Computed values

| Compound | Space group | Theory | Result |
|---|---|---|---|
| rhombohedral AgBiSe2 | R-3m | r2SCAN meta-GGA | EFG V_zz (Se) 0.25 ×10²¹ V/m²; quadrupole asymmetry parameter for selenium 0.00 |
| monoclinic AgCoSe4 | #10 | r2SCAN meta-GGA | free-carrier plasma energy without interband screening 1.53 eV; minimum unscreened plasma energy over polarizations 0.74 eV; lowest plasmon excitation energy 19.58 eV; interband absorption edge 0.36 eV; localized surface plasmon resonance quality factor −ε_1/ε_2 at 633 nm 0.02; solar absorptance at zero transmittance 50 % |